* a free-standing (100) film of 6 cation layers cut from α-PbO2-type (Pbcn) GeO2, indexed on a 4.3 × 5.3 × 4.8 Å cell, with 1 H2O taken up on each face per 25 Å² cell: r2SCAN on r2SCAN+rVV10 geometries (remark: not checked against measurements) energy relative to the bulk rutile (P42/mnm) phase and free H2O at 0 K 244.7 meV per cation, energy of the crystal that it was cut from relative to the bulk rutile (P42/mnm) phase 108.8 meV per cation